(0001)-oriented D019 AlLa$_{3}$ surface, 13.4 Å thick; WC; vacuum work function: 2.55 eV
OSSb$_{2}$Se (C2/m, #12); SevenNet-0+D3(BJ) (machine-learned potential); G$_{H}$: 14.23 GPa; aggregate Young's modulus Y (VRH): 37.17 GPa; Hill-averaged Poisson ratio: 0.306
Ta$_{3}$V$_{3}$Rh$_{2}$ intermetallic (R32, #155), (10$\bar{1}$0) face, 10.0 Å thick; DFT (r2SCAN); vacuum work function: 4.10 eV
Ba$_{2}$Ir$_{3}$AgSn$_{4}$ intermetallic (C222, #21), bismuth-for-tin substitution (Bi$_{Sn}$) (site 1 of 3), 1 of 12 replaced; DFT (PBEsol); D(E) averaged from about 0.4 eV below to about 0.4 eV above E$_{F}$: 0.666 states/eV per atom